Simulation summary

| Compound | Case | Functional | Remark | Energy relative to the stoichiometric interface (O2 reference at 0 K, uncorrected) [eV per O removed] |
|---|---|---|---|---|
| short-circuited RuO2(100)/Pca2_1-Hf0.5Zr0.5O2(001)/RuO2(100) heterostructure with each electrode terminated by its O plane | 8 cation planes thick, ordered alloy, rutile RuO2 strained to fit the film, abrupt single-domain model, polarization counted from cubic fluorite, with 1 O removed for each outermost cation at its top interface, polarized away from the top interface | RPBE on r²SCAN+rVV10 geometries | not checked against measurements; an electrode reconstructed; an energy is sensitive to spin; the reference film became distorted at an interface; includes any change in the interface's reconstruction | 2.08 |
| ferroelectric Pca2_1 ZrO2(111) film sandwiched between Ru(0001) electrodes under short-circuit conditions | 6 cation planes thick, hcp Ru strained to fit the film, abrupt single-domain model, polarization counted from cubic fluorite, with 1 O removed for each outermost cation at its top interface, polarized away from the top interface | PBEsol with a finer k-mesh on r²SCAN+rVV10 geometries | not checked against measurements; includes any change in the interface's reconstruction | 3.80 |
| short-circuited Ir(111)/Hf0.5Zr0.5O2(111)/Ir(111) capacitor with the film in the ferroelectric Pca2_1 phase | 6 cation planes thick, ordered alloy, fcc Ir strained to fit the film, abrupt single-domain model, polarization counted from cubic fluorite, with 1 O removed for each outermost cation at its top interface, polarized away from the top interface | PBEsol on r²SCAN+rVV10 geometries | not checked against measurements; includes any change in the interface's reconstruction | 3.18 |
| a shorted capacitor of polar (Pca21) HfO2 (001) between Mo(110) electrodes | 8 cation planes thick, bcc Mo strained to fit the film, abrupt single-domain model, polarization counted from cubic fluorite, with 1 O removed for each outermost cation at its top interface, polarized away from the top interface | PBEsol on r²SCAN+rVV10 geometries | not checked against measurements; an energy is sensitive to the k-mesh; includes any change in the interface's reconstruction | 4.27 |